Calculated properties

Task: estimate the r²SCAN result for sodium erbium thulium sulfide (Na3ErTm2S6) (#12) (remark: 4f levels left out).
Answer: computed band gap Eg 2.7 eV

Task: estimate the r²SCAN+rVV10 shifted to the HSE06 gap result for C8H10CuNS (#146).
Answer: energy at which direct absorption first reaches 1 per micrometre 3.65 eV, computed offset of the absorption onset above the band gap 0.20 eV, energy at which direct absorption first reaches 10 per micrometre 4.19 eV, direct optical absorption coefficient α at λ = 589 nm 0.00 per μm and theoretical maximum power conversion efficiency of a 0.5 μm thick solar cell from direct absorption 0.7 %

Q: What does r²SCAN give for perovskite LaPdO3 (remark: metallic, and in good metals electrons carry most of the heat)?
A: The ratio of bulk modulus to shear modulus is 5.25, the longitudinal sound velocity is 5.39 km s⁻¹, the transverse elastic wave velocity vt is 2.10 km s⁻¹, the Debye velocity is 2.38 km s⁻¹, the Debye temperature is 302 K and the minimal lattice thermal conductivity (k_min) is 0.97 W/(m·K).

Task: estimate the r²SCAN+U result for silver bismuth cobalt fluoride (AgBiCo2F8) (#65).
Answer: formation enthalpy -2.2 eV atom⁻¹